Calculated properties

formula; symmetry; method; remark; bulk-to-shear modulus ratio; vl [km s⁻¹]; transverse sound velocity [km s⁻¹]; mean sound speed [km s⁻¹]; ΘD [K]; minimum lattice thermal conductivity [W m-1 K-1]
CaLaBi; I4/mmm; r2SCAN+rVV10; metallic, and in good metals electrons carry most of the heat; 1.40; 3.39; 2.05; 2.27; 211; 0.41